First-principles data

* parallel-plate capacitor of wurtzite-type Al0.67Sc0.33N(0001) with both Mo(110) plates grounded, 8 cation planes thick, ordered alloy with zigzag chains of the rarer cation, bcc Mo strained to fit the film, single domain, with 1/3 F added for each outermost cation at its top interface, polarized away from the top interface, planes counted from the interface that the polarization points away from: r²SCAN+rVV10 (remark: not checked against measurements; an interface reacted) DOS(E_F) of cation plane 1 0.045 per eV per cation, DOS(E_F) of cation plane 2 0.0025 per eV per cation, DOS(E_F) of cation plane 3 0.00044 per eV per cation, DOS(E_F) of cation plane 4 7.4e-05 per eV per cation, DOS(E_F) of cation plane 5 0.00026 per eV per cation, DOS(E_F) of cation plane 6 0.0013 per eV per cation
* short-circuited Cr(110)/HfO2(001)/Cr(110) capacitor with a polar Pca2_1 film, 8 cation planes thick, bcc Cr strained to fit the film, abrupt single-domain model, polarization counted from cubic fluorite, planes counted from the interface that the polarization points away from: r²SCAN+rVV10 (remark: not checked against measurements; the electrode is strained by up to 5.4%) DOS(E_F) of cation plane 1 0.12 per eV per cation, DOS(E_F) of cation plane 2 0.0074 per eV per cation, DOS(E_F) of cation plane 3 0.00045 per eV per cation, DOS(E_F) of cation plane 4 3.5e-05 per eV per cation, DOS(E_F) of cation plane 5 5.5e-05 per eV per cation, DOS(E_F) of cation plane 6 0.00064 per eV per cation
* shorted capacitor of tetragonal (P4mm) PbTiO3 (001) between Ru(0001) electrodes, 11 cation planes thick, ending in TiO2, hcp Ru strained to fit the film, abrupt single-domain model, planes counted from the interface that the polarization points away from: r²SCAN+rVV10 (remark: not checked against measurements) DOS(E_F) of cation plane 1 0.074 per eV per cation, DOS(E_F) of cation plane 2 0.0038 per eV per cation, DOS(E_F) of cation plane 3 0.0045 per eV per cation, DOS(E_F) of cation plane 4 0.00016 per eV per cation, DOS(E_F) of cation plane 5 0.0058 per eV per cation, DOS(E_F) of cation plane 6 7.9e-05 per eV per cation
* Pt(001)/P4mm-BaTiO3(001)/Pt(001) junction in short circuit, 17 cation planes thick, ending in TiO2, fcc Pt strained to fit the film, abrupt single-domain model, with Nb in place of all the outermost cations at its top interface, polarized toward the top interface, reached by spontaneous reversal from the opposite polarity, planes counted from the interface that the polarization points away from: r²SCAN+rVV10 (remark: not checked against measurements) DOS(E_F) of cation plane 1 0.10 per eV per cation, DOS(E_F) of cation plane 2 0.0071 per eV per cation, DOS(E_F) of cation plane 3 0.0057 per eV per cation, DOS(E_F) of cation plane 4 0.00015 per eV per cation, DOS(E_F) of cation plane 5 0.00023 per eV per cation, DOS(E_F) of cation plane 6 3.5e-06 per eV per cation
* short-circuited Mo(110)/Hf0.5Zr0.5O2(001)/Mo(110) capacitor with a polar Pca2_1 film, 8 cation planes thick, ordered alloy, bcc Mo strained to fit the film, abrupt single-domain model, polarization counted from cubic fluorite, polarized from bottom to top, with one added O atom between cation planes 4 and 5 from the bottom, one per 79 Å², neutral cell, planes counted from the interface that the polarization points away from: r²SCAN+rVV10 (remark: not checked against measurements) DOS(E_F) of cation plane 1 0.097 per eV per cation, DOS(E_F) of cation plane 2 0.0058 per eV per cation, DOS(E_F) of cation plane 3 0.00033 per eV per cation, DOS(E_F) of cation plane 4 2.8e-05 per eV per cation, DOS(E_F) of cation plane 5 5.7e-05 per eV per cation, DOS(E_F) of cation plane 6 0.00070 per eV per cation